At the SevenNet-0+D3(BJ) (machine-learned potential) level, the neutral rubidium self-interstitial in Rb4TiSe4 (P-43m) (36-atom simulation cell, with respect to the elemental phases) shows a defect formation energy of -0.42 eV.
According to PBE+D3, a neutral vacancy on the gallium sublattice in InGaAl2N4 (Pmm2) (32-atom simulation cell, with respect to the elemental phases) (remark: doubtful: it includes the strain energy of another functional's geometry) has a defect formation energy of 7.16 eV.
At the PBEsol level, a neutral nickel antisite on the silicon site (next to 4 Ni) in CoNi3Si8 (Pmmm) (24-atom simulation cell, with respect to the elemental phases) shows a defect formation energy of 0.12 eV.
At the r2SCAN level, a neutral cobalt antisite on the copper site in Cu2CoSnS4 (I-42m) (32-atom simulation cell, with respect to the elemental phases) (remark: doubtful: it includes the strain energy of another functional's geometry) shows a defect formation energy of 0.65 eV.
At the r2SCAN level, a neutral vacancy on the oxygen sublattice (next to 1 Cd and 3 Zn) in MgCdZn4O6 (Pmm2) (24-atom simulation cell, with respect to the elemental phases) (remark: doubtful: it includes the strain energy of another functional's geometry) shows a defect formation energy of 3.65 eV.
According to LDA, a neutral vacancy on the lithium sublattice in Li2HfF6 (P-31m) (27-atom simulation cell, with respect to the elemental phases) (remark: doubtful: it includes the strain energy of another functional's geometry) has a defect formation energy of 7.84 eV.
At the PBEsol level, a neutral antimony antisite on the aluminum site (next to 4 Sb) in Ga3AlSb2As2 (Pmm2) (32-atom simulation cell, with respect to the elemental phases) (remark: doubtful) shows a defect formation energy of 1.90 eV.
At the r2SCAN level, a neutral vacancy on the phosphorus sublattice in BaPtP (P2_13) (24-atom simulation cell, with respect to the elemental phases) shows a defect formation energy of 2.79 eV.
According to PET-MAD-S 1.6 (machine-learned potential), a neutral titanium antisite on the molybdenum site in TiNbRuMo (F-43m) (32-atom simulation cell, with respect to the elemental phases) has a defect formation energy of -0.97 eV.
At the LDA level, a neutral vacancy on the indium sublattice in Ca4In2N (I4_1/amd) (28-atom simulation cell, with respect to the elemental phases) (remark: doubtful: it includes the strain energy of another functional's geometry) shows a defect formation energy of 2.37 eV.
According to PBE+D3(BJ), a neutral vacancy on the cadmium sublattice in spinel CdGa2O4 (28-atom simulation cell, with respect to the elemental phases) (remark: doubtful: it includes the strain energy of another functional's geometry) has a defect formation energy of 5.65 eV.
At the LDA level, a neutral vacancy on the selenium sublattice (site 2 of 2) in Zn3S2Se (P3m1) (36-atom simulation cell, with respect to the elemental phases) shows a defect formation energy of 3.39 eV.
At the PBE level, a neutral N interstitial in Sc2In2AlN5 (R3m) (40-atom cell, from the pure elements) (remark: doubtful: it includes the strain energy of another functional's geometry) shows a defect formation energy of 3.61 eV.
According to PET-OMat-S (machine-learned potential), a neutral magnesium antisite on the gold site in Mg6AuAg (P4/mmm) (32-atom simulation cell, with respect to the elemental phases) has a defect formation energy of 1.67 eV.
According to LDA, a neutral Sb-on-As antisite in Ga2AsSb (P3m1) (36-atom cell, from the pure elements) (remark: doubtful: it includes the strain energy of another functional's geometry) has a defect formation energy of 0.01 eV.
At the PBE level, the neutral molybdenum self-interstitial in W3MoS4Te4 (P3m1) (36-atom simulation cell, with respect to the elemental phases) (remark: doubtful: it includes the strain energy of another functional's geometry) shows a defect formation energy of 2.52 eV.
At the r2SCAN level, a neutral vacancy on the tellurium sublattice (site 3 of 4) in Al2Te3 (R3) (Al-rich environment, 30 atoms per supercell) (remark: doubtful: it includes the strain energy of another functional's geometry) shows a defect formation energy of 2.60 eV.
According to MACE-MPA-0 (machine-learned potential), a neutral Zr vacancy (next to 3 C and 3 N) in Zr2CN (P-3m1) (36-atom cell, from the pure elements) has a defect formation energy of 5.62 eV.
At the rev-vdW-DF2 level, a neutral vacancy on the sulfur sublattice (6-fold site) in Nb3S4 (P6_3/m) (S-rich environment, 28 atoms per supercell) (remark: doubtful: it includes the strain energy of another functional's geometry) shows a defect formation energy of 3.68 eV.
At the MACE-MPA-0 (machine-learned potential) level, a neutral vacancy on the magnesium sublattice (site 1 of 3) in MgZnO2 (P3m1) (36-atom simulation cell, with respect to the elemental phases) shows a defect formation energy of 6.88 eV.
According to PBEsol, the neutral indium self-interstitial in InC (Fm-3m) (In-rich environment, 32 atoms per supercell) has a defect formation energy of 3.56 eV.
According to PBE, a neutral B-on-P antisite (next to 4 B) in AlB2P3 (P3m1) (24-atom cell, from the pure elements) has a defect formation energy of 2.80 eV.
At the PBE+D3 level, a neutral hydrogen interstitial in InGaSSe (R3m) (28-atom simulation cell, with respect to the elemental phases) (remark: doubtful: it includes the strain energy of another functional's geometry) shows a defect formation energy of 1.35 eV.
At the r2SCAN level, a neutral vacancy on the niobium sublattice (site 1 of 4) in TaNb7N8 (Fmm2) (32-atom simulation cell, with respect to the elemental phases) shows a defect formation energy of 3.86 eV.